Relaxed structures from a DFT study of In on Pt's site at the 1/2⟨110⟩ 60° dislocation in Pt (Fm-3m)

They can include metastable forms and reference structures, such as a clean host or a free molecule. Learned potentials proposed many of the starting structures, and made any amorphous part.

The defect in the dipole's cell (InPt629), relaxed in PBEsol with the first 423 atoms held:
630
Lattice="42.2779 0 -0.6929 1.1936 27.1104 0.6847 0 0 8.3149" pbc="T T T"
Pt 40.86 10.074 -0.264
Pt 42.398 12.442 -0.335
Pt 39.259 14.587 -0.259
Pt 14.929 1.365 -0.198
Pt 28.166 5.28 -0.194
Pt 23.306 5.441 -0.23
Pt 25.012 7.633 -0.173
Pt 39.349 7.726 -0.17
Pt 36.134 9.88 -0.16
Pt 37.696 12.225 -0.211
Pt 41.211 3.319 -0.053
Pt 33.006 5.25 -0.098
Pt 37.839 5.403 -0.083
Pt 29.799 7.508 -0.136
Pt 34.577 7.553 -0.115
Pt 31.403 9.778 -0.118
Pt 26.667 9.852 -0.117
Pt 39.685 1.034 0.012
Pt 36.293 3.096 -0.031
Pt 6.497 8.136 0.16
Pt 3.283 10.302 0.276
Pt 1.832 7.935 0.397
Pt 3.902 3.552 0.641
Pt 0.425 5.613 0.55
Pt 2.385 1.282 0.67
Pt 5.384 5.79 0.67
Pt 7.409 1.505 0.841
Pt 42.799 23.824 0.782
Pt 39.347 25.862 0.753
Pt 41.306 21.53 0.872
Pt 39.896 19.208 1.022
Pt 17.409 1.259 1.143
Pt 40.049 12.33 1.115
Pt 41.607 14.702 1.062
Pt 12.444 1.446 1.191
Pt 19.124 3.394 1.151
Pt 9.064 3.68 1.159
Pt 30.59 5.237 1.244
Pt 25.738 5.352 1.16
Pt 20.866 5.542 1.173
Pt 15.929 5.752 1.247
Pt 27.405 7.556 1.227
Pt 22.625 7.728 1.214
Pt 41.734 7.829 1.162
Pt 38.498 9.97 1.181
Pt 35.341 12.139 1.224
Pt 14.135 3.605 1.255
Pt 35.419 5.313 1.308
Pt 40.266 5.507 1.277
Pt 10.762 5.854 1.346
Pt 32.19 7.507 1.269
Pt 36.963 7.631 1.253
Pt 17.899 7.949 1.26
Pt 13.284 8.148 1.343
Pt 29.034 9.793 1.27
Pt 33.769 9.811 1.255
Pt 24.306 9.941 1.27
Pt 19.616 10.17 1.302
Pt 37.2 0.908 1.405
Pt 42.171 1.156 1.377
Pt 38.747 3.204 1.353
Pt 8.763 8.133 1.436
Pt 14.958 10.408 1.369
Pt 21.236 12.392 1.36
Pt 16.558 12.638 1.411
Pt 2.049 26.11 1.411
Pt 7.009 26.345 1.436
Pt 10.299 10.499 1.458
Pt 11.866 12.784 1.473
Pt 18.149 14.861 1.467
Pt 13.451 15.044 1.499
Pt 8.742 15.061 1.545
Pt 15.062 17.283 1.539
Pt 10.327 17.362 1.539
Pt 7.154 19.589 1.536
Pt 3.893 21.74 1.505
Pt 8.726 21.892 1.52
Pt 5.439 24.047 1.453
Pt 5.625 10.413 1.583
Pt 7.17 12.741 1.56
Pt 4.032 14.919 1.631
Pt 5.595 17.263 1.58
Pt 2.381 19.417 1.591
Pt 16.719 19.502 1.596
Pt 11.931 19.631 1.558
Pt 13.566 21.857 1.617
Pt 10.327 24.161 1.561
Pt 4.186 8.041 1.68
Pt 0.937 10.184 1.742
Pt 2.468 12.557 1.679
Pt 0.869 17.07 1.684
Pt 15.229 24.049 1.711
Pt 11.971 26.372 1.709
Pt 16.908 26.219 1.792
Pt 2.878 5.714 1.933
Pt 1.406 3.435 2.005
Pt 4.893 1.414 2.082
Pt 41.839 25.987 2.124
Pt 6.46 3.672 2.175
Pt 40.326 23.708 2.189
Pt 42.273 19.314 2.337
Pt 42.398 12.442 2.437
Pt 40.791 16.959 2.449
Pt 9.943 1.492 2.474
Pt 23.306 5.441 2.541
Pt 40.859 10.074 2.507
Pt 39.259 14.587 2.513
Pt 14.929 1.365 2.573
Pt 16.637 3.508 2.587
Pt 28.166 5.28 2.577
Pt 18.411 5.65 2.59
Pt 8.079 5.824 2.644
Pt 29.799 7.508 2.636
Pt 25.012 7.633 2.599
Pt 39.349 7.726 2.602
Pt 20.252 7.835 2.617
Pt 36.134 9.88 2.612
Pt 37.696 12.225 2.561
Pt 36.293 3.096 2.741
Pt 41.211 3.319 2.719
Pt 11.615 3.668 2.662
Pt 33.006 5.25 2.674
Pt 37.839 5.403 2.688
Pt 13.394 5.828 2.683
Pt 34.577 7.553 2.657
Pt 15.576 8.061 2.684
Pt 31.403 9.778 2.654
Pt 26.667 9.852 2.654
Pt 21.955 10.049 2.667
Pt 17.285 10.295 2.717
Pt 39.685 1.034 2.783
Pt 11.017 8.177 2.773
Pt 12.629 10.482 2.798
Pt 18.898 12.518 2.77
Pt 14.214 12.732 2.826
Pt 2.986 23.939 2.84
Pt 4.534 26.236 2.789
Pt 6.497 8.136 2.932
Pt 7.97 10.47 2.898
Pt 9.519 12.784 2.899
Pt 15.803 14.967 2.87
Pt 11.096 15.078 2.904
Pt 17.423 17.193 2.923
Pt 7.96 17.331 2.938
Pt 12.695 17.344 2.923
Pt 4.767 19.512 2.939
Pt 9.541 19.634 2.925
Pt 1.466 21.637 2.916
Pt 6.312 21.83 2.886
Pt 11.142 21.902 2.95
Pt 7.883 24.131 2.87
Pt 9.486 26.403 2.935
Pt 3.283 10.302 3.048
Pt 4.817 12.664 3.001
Pt 6.387 15.004 2.968
Pt 3.231 17.173 3.01
Pt 14.325 19.58 2.967
Pt 15.994 21.783 3.035
Pt 12.779 24.121 3.044
Pt 1.679 14.814 3.077
Pt 17.681 23.958 3.103
Pt 1.832 7.935 3.169
Pt 14.443 26.308 3.173
Pt 0.425 5.613 3.322
Pt 2.385 1.282 3.441
Pt 3.902 3.552 3.412
Pt 5.385 5.79 3.442
Pt 39.347 25.862 3.524
Pt 7.409 1.505 3.613
Pt 41.306 21.53 3.643
Pt 42.799 23.824 3.553
Pt 41.607 14.702 3.833
Pt 39.896 19.208 3.794
Pt 17.409 1.259 3.915
Pt 19.124 3.394 3.923
Pt 9.064 3.68 3.931
Pt 25.738 5.352 3.931
Pt 20.866 5.543 3.944
Pt 41.734 7.829 3.933
Pt 40.049 12.33 3.886
Pt 12.444 1.446 3.963
Pt 14.135 3.605 4.027
Pt 30.59 5.237 4.016
Pt 40.266 5.507 4.048
Pt 15.929 5.752 4.018
Pt 32.19 7.507 4.04
Pt 27.405 7.556 3.998
Pt 36.963 7.631 4.025
Pt 22.625 7.728 3.986
Pt 17.9 7.949 4.032
Pt 29.034 9.793 4.042
Pt 33.769 9.811 4.026
Pt 24.306 9.941 4.042
Pt 38.498 9.97 3.953
Pt 35.341 12.139 3.996
Pt 42.171 1.156 4.149
Pt 38.747 3.204 4.125
Pt 35.419 5.313 4.079
Pt 10.763 5.854 4.118
Pt 13.284 8.148 4.114
Pt 19.616 10.17 4.074
Pt 14.958 10.408 4.14
Pt 21.236 12.392 4.132
Pt 37.2 0.908 4.177
Pt 8.763 8.133 4.208
Pt 10.299 10.499 4.23
Pt 16.558 12.638 4.183
Pt 11.866 12.784 4.245
Pt 18.149 14.861 4.239
Pt 5.439 24.047 4.225
Pt 2.049 26.11 4.182
Pt 7.009 26.345 4.208
Pt 7.17 12.741 4.331
Pt 13.451 15.044 4.271
Pt 8.742 15.061 4.316
Pt 15.062 17.283 4.311
Pt 10.327 17.362 4.311
Pt 7.153 19.589 4.308
Pt 11.931 19.631 4.33
Pt 3.893 21.74 4.277
Pt 8.726 21.892 4.292
Pt 10.327 24.161 4.332
Pt 5.625 10.413 4.355
Pt 2.468 12.557 4.45
Pt 4.032 14.919 4.403
Pt 5.595 17.263 4.352
Pt 2.381 19.417 4.362
Pt 16.719 19.502 4.367
Pt 13.566 21.857 4.389
Pt 4.186 8.041 4.452
Pt 0.937 10.184 4.514
Pt 0.869 17.07 4.456
Pt 15.229 24.049 4.482
Pt 11.971 26.372 4.48
Pt 16.908 26.219 4.564
Pt 2.878 5.714 4.705
Pt 1.406 3.435 4.777
Pt 4.894 1.414 4.854
Pt 6.46 3.672 4.947
Pt 41.839 25.987 4.895
Pt 40.325 23.708 4.96
Pt 42.273 19.314 5.109
Pt 9.943 1.492 5.246
Pt 42.398 12.442 5.208
Pt 40.791 16.959 5.22
Pt 14.929 1.365 5.345
Pt 28.166 5.28 5.349
Pt 23.306 5.441 5.313
Pt 40.859 10.074 5.279
Pt 37.696 12.225 5.332
Pt 39.259 14.587 5.284
Pt 16.638 3.508 5.359
Pt 11.615 3.668 5.433
Pt 33.006 5.25 5.445
Pt 18.412 5.65 5.362
Pt 8.079 5.824 5.416
Pt 29.799 7.508 5.408
Pt 25.012 7.633 5.37
Pt 34.577 7.553 5.428
Pt 39.349 7.726 5.373
Pt 20.252 7.835 5.389
Pt 31.403 9.778 5.425
Pt 26.667 9.852 5.426
Pt 36.134 9.88 5.384
Pt 21.955 10.049 5.439
Pt 36.293 3.096 5.513
Pt 41.211 3.319 5.491
Pt 37.839 5.403 5.46
Pt 13.394 5.828 5.455
Pt 15.576 8.061 5.456
Pt 11.017 8.177 5.545
Pt 17.285 10.295 5.489
Pt 18.898 12.518 5.542
Pt 39.685 1.034 5.555
Pt 12.629 10.482 5.569
Pt 14.214 12.732 5.597
Pt 15.803 14.967 5.641
Pt 2.986 23.939 5.612
Pt 7.883 24.131 5.642
Pt 4.534 26.236 5.56
Pt 6.497 8.136 5.703
Pt 7.97 10.47 5.67
Pt 9.519 12.784 5.67
Pt 6.387 15.004 5.739
Pt 11.096 15.078 5.675
Pt 17.423 17.193 5.695
Pt 7.96 17.331 5.71
Pt 12.695 17.344 5.695
Pt 4.767 19.512 5.711
Pt 9.541 19.634 5.697
Pt 14.325 19.58 5.739
Pt 1.465 21.637 5.688
Pt 6.312 21.83 5.658
Pt 11.142 21.902 5.722
Pt 9.486 26.403 5.706
Pt 3.283 10.302 5.819
Pt 4.817 12.664 5.772
Pt 1.679 14.814 5.848
Pt 3.231 17.173 5.782
Pt 15.994 21.783 5.807
Pt 12.779 24.121 5.815
Pt 1.832 7.935 5.94
Pt 17.68 23.958 5.875
Pt 14.443 26.308 5.944
Pt 0.425 5.613 6.093
Pt 2.385 1.282 6.213
Pt 3.902 3.552 6.184
Pt 5.385 5.79 6.213
Pt 42.799 23.824 6.325
Pt 39.347 25.862 6.296
Pt 7.409 1.505 6.384
Pt 41.306 21.53 6.415
Pt 41.607 14.702 6.605
Pt 39.896 19.208 6.565
Pt 17.409 1.259 6.687
Pt 12.444 1.446 6.735
Pt 19.124 3.394 6.695
Pt 9.064 3.68 6.702
Pt 25.738 5.352 6.703
Pt 20.866 5.543 6.716
Pt 41.734 7.829 6.705
Pt 38.498 9.97 6.725
Pt 40.049 12.33 6.658
Pt 14.135 3.605 6.798
Pt 30.59 5.237 6.788
Pt 40.266 5.507 6.82
Pt 15.929 5.752 6.79
Pt 32.19 7.507 6.812
Pt 27.405 7.556 6.77
Pt 36.963 7.631 6.797
Pt 22.625 7.728 6.758
Pt 17.9 7.949 6.803
Pt 29.034 9.793 6.814
Pt 33.769 9.811 6.798
Pt 24.306 9.941 6.814
Pt 19.616 10.17 6.846
Pt 35.341 12.139 6.768
Pt 37.2 0.908 6.948
Pt 42.171 1.156 6.921
Pt 38.747 3.204 6.897
Pt 35.419 5.313 6.851
Pt 10.762 5.854 6.889
Pt 13.284 8.148 6.886
Pt 14.958 10.408 6.912
Pt 21.236 12.392 6.904
Pt 8.763 8.133 6.98
Pt 10.299 10.499 7.002
Pt 16.558 12.638 6.954
Pt 11.866 12.784 7.017
Pt 18.149 14.861 7.011
Pt 13.451 15.044 7.042
Pt 3.893 21.74 7.048
Pt 5.439 24.047 6.996
Pt 2.049 26.11 6.954
Pt 7.009 26.345 6.979
Pt 5.625 10.413 7.126
Pt 7.17 12.741 7.103
Pt 8.742 15.061 7.088
Pt 5.595 17.263 7.123
Pt 15.062 17.283 7.083
Pt 10.327 17.362 7.083
Pt 2.381 19.417 7.134
Pt 16.719 19.502 7.139
Pt 7.153 19.589 7.08
Pt 11.931 19.631 7.101
Pt 8.726 21.892 7.063
Pt 10.327 24.161 7.104
Pt 4.186 8.041 7.224
Pt 2.468 12.557 7.222
Pt 4.032 14.919 7.174
Pt 0.869 17.07 7.227
Pt 13.566 21.857 7.16
Pt 0.937 10.184 7.286
Pt 15.229 24.049 7.254
Pt 16.908 26.219 7.336
Pt 11.971 26.372 7.252
Pt 1.406 3.435 7.549
Pt 2.878 5.714 7.477
Pt 4.893 1.414 7.625
Pt 6.46 3.672 7.718
Pt 40.325 23.708 7.732
Pt 41.839 25.987 7.667
Pt 42.273 19.314 7.88
Pt 9.943 1.492 8.018
Pt 40.791 16.959 7.992
Pt 16.637 3.508 8.131
Pt 18.411 5.65 8.134
Pt 11.615 3.668 8.205
Pt 8.079 5.824 8.187
Pt 13.393 5.828 8.227
Pt 20.252 7.835 8.16
Pt 15.576 8.061 8.227
Pt 21.955 10.049 8.211
Pt 11.017 8.177 8.317
Pt 17.285 10.295 8.261
Pt 12.629 10.482 8.341
Pt 18.898 12.518 8.314
Pt 4.533 26.236 8.332
Pt 7.97 10.47 8.442
Pt 14.214 12.732 8.369
Pt 9.519 12.784 8.442
Pt 15.803 14.967 8.413
Pt 11.096 15.078 8.447
Pt 6.312 21.83 8.429
Pt 2.986 23.939 8.384
Pt 7.883 24.131 8.414
Pt 4.817 12.664 8.544
Pt 6.387 15.004 8.511
Pt 17.423 17.193 8.467
Pt 7.96 17.331 8.482
Pt 12.695 17.344 8.467
Pt 4.767 19.512 8.483
Pt 9.541 19.634 8.468
Pt 14.325 19.58 8.511
Pt 1.465 21.637 8.46
Pt 11.142 21.902 8.493
Pt 9.485 26.403 8.478
Pt 1.679 14.814 8.62
Pt 3.231 17.173 8.554
Pt 15.994 21.783 8.578
Pt 17.68 23.958 8.647
Pt 12.779 24.121 8.587
Pt 14.443 26.308 8.716
Pt 24.829 0.918 -0.364
Pt 29.768 0.768 -0.27
Pt 19.887 1.139 -0.295
Pt 26.506 3.086 -0.282
Pt 31.405 2.985 -0.132
Pt 28.278 12.088 -0.078
Pt 32.988 12.082 -0.125
Pt 29.866 14.344 -0.057
Pt 34.558 14.405 -0.141
Pt 34.73 0.807 -0.008
Pt 23.576 12.269 -0.046
Pt 25.165 14.489 0.009
Pt 31.424 16.644 -0.041
Pt 26.762 16.71 0.049
Pt 32.942 19.011 -0.018
Pt 20.489 14.739 0.06
Pt 22.107 16.963 0.118
Pt 28.405 18.949 0.088
Pt 31.136 21.294 0.103
Pt 23.817 19.188 0.162
Pt 19.1 19.407 0.206
Pt 25.806 21.382 0.174
Pt 20.864 21.594 0.246
Pt 27.609 23.528 0.178
Pt 29.303 25.685 0.245
Pt 32.712 23.486 0.303
Pt 22.616 23.741 0.267
Pt 24.333 25.876 0.278
Pt 19.376 26.113 0.373
Pt 34.34 25.654 0.599
Pt 36.363 21.349 0.77
Pt 37.838 23.594 0.785
Pt 27.292 0.823 1.033
Pt 22.358 1.023 1.047
Pt 24.053 3.177 1.095
Pt 38.443 16.843 1.142
Pt 28.953 3.014 1.158
Pt 36.91 14.481 1.19
Pt 32.245 0.742 1.272
Pt 33.848 3.014 1.327
Pt 30.635 12.055 1.288
Pt 25.923 12.164 1.323
Pt 32.212 14.357 1.289
Pt 33.754 16.676 1.292
Pt 35.218 19.007 1.254
Pt 27.513 14.389 1.364
Pt 22.827 14.614 1.421
Pt 29.102 16.62 1.396
Pt 30.679 18.961 1.415
Pt 24.436 16.838 1.473
Pt 19.771 17.082 1.525
Pt 26.132 19.069 1.511
Pt 28.329 21.286 1.509
Pt 30.116 23.454 1.541
Pt 21.465 19.298 1.575
Pt 33.702 21.324 1.607
Pt 23.295 21.485 1.606
Pt 25.099 23.623 1.605
Pt 26.799 25.781 1.638
Pt 18.421 21.694 1.652
Pt 20.136 23.856 1.692
Pt 31.788 25.645 1.749
Pt 21.849 25.993 1.712
Pt 35.287 23.479 2.038
Pt 36.839 25.734 2.115
Pt 38.859 21.426 2.263
Pt 24.819 0.925 2.409
Pt 29.756 0.759 2.502
Pt 19.886 1.139 2.477
Pt 26.506 3.086 2.49
Pt 21.593 3.281 2.5
Pt 37.539 19.099 2.502
Pt 31.402 2.978 2.639
Pt 32.988 12.081 2.647
Pt 34.558 14.404 2.631
Pt 36.1 16.733 2.607
Pt 28.277 12.084 2.694
Pt 23.576 12.271 2.726
Pt 29.868 14.331 2.716
Pt 31.429 16.639 2.73
Pt 34.719 0.799 2.76
Pt 25.167 14.493 2.78
Pt 20.49 14.739 2.832
Pt 26.765 16.714 2.82
Pt 28.422 18.962 2.849
Pt 32.939 19.017 2.756
Pt 22.107 16.962 2.889
Pt 23.812 19.185 2.933
Pt 30.972 21.28 2.857
Pt 25.774 21.379 2.947
Pt 27.591 23.514 2.946
Pt 19.096 19.404 2.978
Pt 20.842 21.592 3.02
Pt 22.603 23.74 3.039
Pt 29.279 25.674 3.018
Pt 32.666 23.451 3.072
Pt 24.322 25.873 3.051
Pt 19.375 26.112 3.146
Pt 34.316 25.637 3.368
Pt 36.376 21.347 3.541
Pt 37.84 23.595 3.554
Pt 27.29 0.822 3.805
Pt 22.358 1.022 3.821
Pt 28.952 3.014 3.929
Pt 24.053 3.177 3.867
Pt 38.443 16.843 3.914
Pt 32.244 0.739 4.041
Pt 36.91 14.481 3.962
Pt 35.22 19.006 4.022
Pt 33.847 3.013 4.096
Pt 30.635 12.055 4.06
Pt 25.923 12.164 4.095
Pt 27.513 14.39 4.135
Pt 32.212 14.357 4.063
Pt 33.754 16.678 4.064
Pt 22.827 14.614 4.193
Pt 29.102 16.621 4.155
Pt 24.436 16.837 4.245
Pt 30.68 18.959 4.196
Pt 19.77 17.082 4.297
Pt 26.132 19.068 4.278
Pt 21.464 19.298 4.348
Pt 28.317 21.28 4.288
Pt 30.109 23.448 4.323
Pt 33.728 21.325 4.358
Pt 23.289 21.484 4.368
Pt 18.421 21.694 4.426
Pt 25.095 23.62 4.378
Pt 26.795 25.78 4.396
Pt 20.137 23.855 4.467
Pt 31.784 25.64 4.518
Pt 21.849 25.993 4.484
Pt 35.304 23.484 4.804
Pt 36.847 25.738 4.883
Pt 38.859 21.426 5.037
Pt 24.828 0.917 5.184
Pt 19.887 1.139 5.249
Pt 29.764 0.765 5.272
Pt 26.506 3.086 5.262
Pt 21.594 3.281 5.271
Pt 37.538 19.1 5.275
Pt 31.404 2.982 5.409
Pt 32.988 12.082 5.419
Pt 34.558 14.405 5.403
Pt 36.1 16.732 5.378
Pt 34.733 0.808 5.53
Pt 28.278 12.088 5.465
Pt 23.576 12.269 5.497
Pt 29.866 14.343 5.489
Pt 31.425 16.643 5.503
Pt 32.942 19.017 5.524
Pt 25.165 14.49 5.551
Pt 20.489 14.739 5.603
Pt 26.761 16.709 5.592
Pt 28.409 18.939 5.61
Pt 31.119 21.295 5.608
Pt 22.107 16.963 5.66
Pt 23.817 19.188 5.704
Pt 25.798 21.379 5.721
Pt 27.603 23.52 5.721
Pt 19.1 19.407 5.751
Pt 20.863 21.594 5.795
Pt 32.72 23.484 5.843
Pt 22.615 23.74 5.811
Pt 29.295 25.682 5.788
Pt 24.332 25.875 5.823
Pt 19.376 26.113 5.918
Pt 34.349 25.656 6.138
Pt 36.364 21.349 6.315
Pt 37.84 23.593 6.327
Pt 27.296 0.823 6.576
Pt 22.361 1.023 6.591
Pt 24.054 3.177 6.638
Pt 28.954 3.016 6.701
Pt 36.91 14.48 6.734
Pt 38.443 16.843 6.685
Pt 32.268 0.762 6.815
Pt 30.635 12.059 6.831
Pt 32.212 14.36 6.834
Pt 33.754 16.679 6.835
Pt 35.219 19.006 6.795
Pt 33.852 3.018 6.869
Pt 25.924 12.164 6.866
Pt 27.513 14.394 6.908
Pt 29.097 16.641 6.935
Pt 22.825 14.611 6.965
Pt 24.431 16.831 7.017
Pt 30.68 18.975 6.962
Pt 19.77 17.083 7.068
Pt 26.129 19.063 7.051
Pt 21.472 19.301 7.119
In 28.523 21.29 7.054
Pt 33.715 21.327 7.138
Pt 23.331 21.489 7.145
Pt 30.18 23.487 7.088
Pt 25.111 23.626 7.15
Pt 18.427 21.695 7.196
Pt 20.142 23.857 7.237
Pt 26.818 25.764 7.173
Pt 31.834 25.681 7.295
Pt 21.855 25.993 7.255
Pt 35.304 23.488 7.579
Pt 36.852 25.739 7.658
Pt 38.858 21.426 7.808
Pt 21.594 3.281 8.042
Pt 37.538 19.1 8.047
Pt 36.1 16.733 8.15
